Simulation summary

crystal; space group; case; functional; remark; substitution energy [eV]
As2 Ga1 In1; I-42m, tetragonal; Ge substituting for In (Ge_In) (site 1 of 2), substitution level 1/8; DFT (r2SCAN); doubtful; 1.32
Ni8 Zn3 Zr1; P3m1, trigonal; Cd substituting for Zn (Cd_Zn) (next to 12 Ni, 1 Zn and 3 Zr), substitution level 1/9; DFT-PBEsol; -; 0.26